According to r2SCAN, an O atom (bonded to 2 In, 1 Ga and 1 Zn at 1.85 to 2.46 Å) in InGaZnO4 quenched into the amorphous state at 3 K ps⁻¹ (pristine structure from quench run 8) (remark: such values missed their lab check; a learned potential made the glass) has a ¹⁷O QCC (C_Q) of 4.49 MHz and an asymmetry parameter of the nuclear quadrupole interaction of 0.63.